{"compound": "dissociation of adsorbed HCOOH into adsorbed HCOO and H on Cl-precovered Mo(110) (5.3 Cl atoms per nm²)", "system": "surface cell area 1.12 nm²", "method": "harmonic transition-state theory on rev-vdW-DF2", "remark": "this method missed its lab check on clean surfaces' barriers; the barrier may be too high, as the path starts above the reactants' lowest state; the layer rearranges into a higher form than its reference, and a lower one may exist; any barrier to entering the layer is left out", "log10 of the reactive sticking coefficient at 300 °C, neglecting site blocking by the layer": 0.0}